formula	space group	system	theory	remark	result
orthorhombic Mn6Co5Pt	Immm, no. 71	neutral Co vacancy (site 1 of 3), 24-atom cell, chemical potentials of the pure elements	r2SCAN	-	ΔEf 2.20 eV
hexagonal MnGe (10-10) surface	P6/mmm, no. 191	t_film = 7.2 Å	r2SCAN	-	mean nearest-neighbour (NN) spacing 2.485 angstrom; distance between the top and bottom atomic planes of the slab 5.739 angstrom; min. internuclear distance 2.455 angstrom
6R-TaSe2	-	W on the Ta site (site 1 of 2), 1/8 substitution	PBEsol	doubtful: it includes the strain energy of another functional's geometry	substitution energy 1.62 eV
Ta3NbIr2Al6	P3m1	-	r2SCAN	-	density 10.69 g cm⁻³; mean nearest-neighbour (NN) spacing 2.627 angstrom; unit-cell edge length a 5.140 angstrom; c-axis length 8.025 angstrom; average distance from Ta to its 16 nearest neighbors 3.002 angstrom; average distance from Nb to its 16 nearest neighbors 3.001 angstrom
wolframite-type ZnWO4	-	Mo on the Zn site, 1/4 substitution	r²SCAN+rVV10	-	total spin magnetic moment of the cell 4 μ_B; highest spin moment of any atom 1.834 μ_B
triclinic In6P3As2Sb	P1, no. 1	Te on the As site, 1/6 substitution	HSE06	doubtful	substitution energy 0.79 eV
rhombohedral Ga2Al4As5Sb	R3, no. 146	Ge on the Al site (next to 4 As), 1/16 substitution	PBEsol	-	calculated maximum gap around the Fermi energy 0.266 eV; calculated ε(lowest unoccupied) − ε(highest occupied) 0.000 eV
orthorhombic MgZr3N	Pmmm, no. 47	neutral Zr-on-Mg antisite, 30 atoms/cell	PBEsol	-	N(E) within ~0.4 eV of EF 0.720 states/eV per atom
monoclinic ordered In0.5Ga0.5As0.5Sb0.5 (010) surface	Cm, no. 8	t_film = 10.8 Å	LDA	-	electron affinity 4.23 eV
Mn2Ga2Si	-	(0001)-cut slab, about 10 Å thick, orientation given in the ordered crystal's axes, with lead in place of the outermost gallium	HSEsol	-	magnetic moment 1.24 μB per atom
Al2MnWO8	Cmmm	(100) surface, 9.3 Å film	AM05	-	magnetic moment 0.25 μB per atom
WCoGe2Si2	P4/mmm	Ga substituting for Si, 12.5% Ga	r2SCAN	-	unit-cell edge length a 3.251 angstrom; c-axis length 7.672 angstrom; average bond length at the dopant site (10 nearest neighbors) 2.659 angstrom; volume change per atom 0.565 %
Ir2RhCo3	P3m1	(11-20) surface, 7.9 Å film	HSE06	doubtful	work function Φ 4.39 eV
orthorhombic ordered KNi2Te1.5Se0.5	Amm2, no. 38	-	MS1	-	N(E) within ~0.4 eV of EF 0.776 states/eV per atom
tetragonal SnSi4CGe4	I-4m2, no. 119	B on the C site, 1/5 substitution	SOGGA	-	N(E) within ~0.4 eV of EF 0.157 states/eV per atom
monoclinic CdZn5O6	C2/m, no. 12	neutral Zn vacancy (site 3 of 3), 24 atoms/cell	HSE06	-	calculated maximum gap around the Fermi energy 1.841 eV; calculated ε(lowest unoccupied) − ε(highest occupied) 0.000 eV; total spin magnetic moment of the cell 2 μ_B; highest spin moment of any atom 0.182 μ_B